{"formula": "PdPt4Sb2", "sg": "P4/mmm, No. 123", "xc": "r²SCAN", "remark": "metallic, and in good metals electrons carry most of the heat", "bulk over shear modulus": 3.97, "longitudinal sound speed [km/s]": 3.99, "transverse sound speed [km/s]": 1.73, "mean sound speed [km/s]": 1.96, "Debye temperature [K]": 223, "minimum lattice thermal conductivity [W/(m K)]": 0.61}
{"formula": "CoScSi2", "sg": "Cmcm, No. 63", "xc": "r²SCAN", "permittivity at 633 nm (ε1)": 3.2, "permittivity at 633 nm (ε2)": 21}
{"formula": "BaF5Y", "sg": "C2/c, No. 15", "xc": "r²SCAN", "electron mass (along b) [m_e]": 0.60, "electron mass (along c) [m_e]": 0.62, "electron mass (normal to the bc plane) [m_e]": 0.71}
{"formula": "MgSn2Se4", "sg": "C2", "xc": "r2SCAN+rVV10", "elastic constant (C11) [GPa]": 33.7, "elastic constant (C12) [GPa]": 13.3, "elastic constant (C13) [GPa]": 15.9, "elastic constant (C22) [GPa]": 20.3, "elastic constant (C23) [GPa]": 23.2, "elastic constant (C33) [GPa]": 77.8}
{"formula": "Hf3Ni", "sg": "Cmcm, No. 63", "xc": "r²SCAN", "resistivity times mean free path along worst axis [×10⁻¹⁶ Ω m²]": 21.8}
{"formula": "LaIrZn2Al", "sg": "Imm2", "xc": "r²SCAN", "bulk modulus [GPa]": 94}
{"formula": "AgCuF3", "sg": "P21/c, No. 14", "xc": "r2SCAN+U", "volume [Å³ per atom]": 12.6}
{"formula": "O6Sc2U", "sg": "P42/mnm, No. 136", "xc": "r²SCAN", "energy above hull [meV/atom]": 0.0, "cohesive energy [eV/atom]": 7.02, "density [g/cm³]": 6.08, "formation energy with spin-orbit coupling [eV/atom]": -3.651}
{"formula": "CoO8RuSr4", "sg": "Cmmm, No. 65", "xc": "r2SCAN+U shifted to the HSE06 gap", "refractive index at long wavelengths": 2.18, "electronic permittivity": 4.76, "refractive index at 589 nm": 2.31, "birefringence at long wavelengths": 0.059, "birefringence at 589 nm": 0.076, "onset of direct absorption at 1 per μm [eV]": 2.82}
{"formula": "La2TaRh3As4", "sg": "P-4m2", "xc": "r²SCAN", "electrons per atom (filled shells, Rh 4d)": 8.3, "band centre from the Fermi level (filled shells, Rh 4d) [eV]": -2.82, "electrons per atom (filled shells, As 4s)": 1.5, "band centre from the Fermi level (filled shells, As 4s) [eV]": -11.91, "electrons per atom (filled shells, As 4p)": 3.5, "band centre from the Fermi level (filled shells, As 4p) [eV]": -4.22}
{"formula": "C2FSc4", "sg": "R-3m, No. 166", "xc": "r²SCAN", "electrons per atom (filled shells, Sc 3d)": 1.7, "band centre from the Fermi level (filled shells, Sc 3d) [eV]": -2.49, "electrons per atom (filled shells, C 2p)": 3.5, "band centre from the Fermi level (filled shells, C 2p) [eV]": -2.67, "electrons per atom (filled shells, F 2p)": 5.6, "band centre from the Fermi level (filled shells, F 2p) [eV]": -9.07}
{"formula": "Gd3NaO14Sb2Ti2", "sg": "C2/m, No. 12", "xc": "r²SCAN", "effective density of valence states at 300 K [per cm³]": 6.9e+19, "distance to the next valence band of its spin [eV]": 0.04, "distance to the valence top of the other spin [eV]": 0.20}